crystal  case  theory  remark  result
Si(110) surface covered with adsorbed hydrogen  reaction Si2H6(g) + H* → Si2H5* + H2(g) (exchange with a surface group; the molecule's Si atom gives one of its own H atoms to the leaving group, and takes the surface's) at a surface Si atom, slab model with a 1.25 nm² lateral cell  transition-state theory on r²SCAN+rVV10  not checked against measurements  log10 of the rate of crossing the barrier in s⁻¹ (from the gas at 1 Torr, per free site, 400 °C) -10.4; log10 of the rate of crossing the barrier in s⁻¹ (from the gas at 1 Torr, per free site, 600 °C) -7.0; log10 of the rate of crossing the barrier in s⁻¹ (from the gas at 1 Torr, per free site, 800 °C) -4.9; log10 of the rate of crossing the barrier in s⁻¹ (from the gas at 1 Torr, per free site, 1000 °C) -3.4; log10 of the rate constant of crossing the barrier in s⁻¹ (from the adsorbed state, 400 °C) -2.0
trimethylsilylated α-cristobalite SiO2(101) with 2.4 OSiMe3 and 2.4 OH per nm²  etch step (*O)Si(CH3)3 + HF(g) → *OH + SiF(CH3)3(g) (HF breaking the last Si-O back bond), periodic surface cell, 1.63 nm² in area  transition-state theory on ωB97M-V//r²SCAN+rVV10  r2SCAN+rVV10 missed its lab check on barriers  log10 of the rate of crossing the barrier in s⁻¹ (from the gas at 1 Torr, per free site, 25 °C) -11.9; log10 of the rate of crossing the barrier in s⁻¹ (from the gas at 1 Torr, per free site, 250 °C) -5.8; log10 of the rate of crossing the barrier in s⁻¹ (from the gas at 1 Torr, per free site, 600 °C) -2.6; log10 of the rate constant of crossing the barrier in s⁻¹ (from the adsorbed state, 25 °C) -9.6; log10 of the rate constant of crossing the barrier in s⁻¹ (from the adsorbed state, 250 °C) -0.1; log10 of the rate constant of crossing the barrier in s⁻¹ (from the adsorbed state, 600 °C) 5.0